Computed values

compound, symmetry, case, method, ionization potential [eV]
CsSe2TeTl(010) slab, "C2/m, no. 12", 8.1 Å film, HSE06 hybrid DFT, 4.13